DFT results

Task: estimate the HSE06 result for HfAuAl (space group No. 216).
Answer: calculated lowest direct bandgap 1.13 eV

Q: What does HSE06 give for LuYBr6 (space group No. 148)?
A: The calculated VBM–CBM gap is 4.78 eV.

Q: What does r²SCAN give for BaSF (space group No. 12)?
A: The E_form is -2.94 eV per atom.

Q: What does r²SCAN+rVV10 give for NaCoS2 (space group Pna21)?
A: The average volume per atom is 19.9 A^3/atom.